First-principles data

crystal  space group  case  functional  Néel temperature from energy mapping [K]
Sr2CrOsO6  P4/mcc  transition: Néel  r2SCAN+U fit to orders, Monte Carlo  586